Computed values

1. β-Si₃N₄(0001) slab carrying 6.0 OH and 6.0 NH surface groups per nm², reaction N-H* + RuO4 → N-RuO3(OH)*, 1.50 nm² supercell: r2SCAN+rVV10 (remark: the slab has a lower form) H–O bond length of the newly formed bond in the product 0.97 Å, Ru–N bond length of the newly formed bond in the product 2.17 Å
2. non-crystalline TiO₂ with 4.1 surface OH groups per square nanometer, reaction C4H12NSi* + H2 → C4H13NSi + H* at a full inhibitor layer of bis(dimethylamino)dimethylsilane (bound by SiMe2(NMe2)2 + H* → SiC4H12N* + C2H7N; 2.0 per nm²), 1.46 nm² supercell: r2SCAN+rVV10 (remark: one patch of a glass that a learned potential made) H–O bond length of the newly formed bond in the product 0.96 Å
3. amorphous WO₃ with an OH density of 4.1 nm⁻², as a model of native W oxide, reaction RuCp2 → C10H9Ru* + H* (by C-H scission; RuCp2 = bis(cyclopentadienyl)ruthenium), 1.46 nm² supercell: r2SCAN+rVV10 (remark: one patch of a glass that a learned potential made) H–O bond length of the newly formed bond in the product 0.98 Å, C–W bond length of the newly formed bond in the product 2.14 Å
4. methylated a-SiO₂ (SiOCH model) with 2.8 Si-CH₃ and 1.4 OH per nm², reaction nPrCOOH → C4H7O2* + H* (by O-H scission, opening one of the surface's Si-O bonds; nPrCOOH = butanoic acid), 1.45 nm² supercell: r2SCAN+rVV10 (remark: one patch of a glass that a learned potential made; the slab may have a lower form) H–O bond length of the newly formed bond in the product 0.96 Å, O–Si bond length of the newly formed bond in the product 1.64 Å